Computed values

compound & symmetry & method & near-Fermi-level density of states (DOS, window half-width ≈ 0.2 eV) [states/eV per atom] \\
\hline
PdMg$_{2}$H$_{4}$ & I4/mmm & r2SCAN meta-GGA & 0.115 \\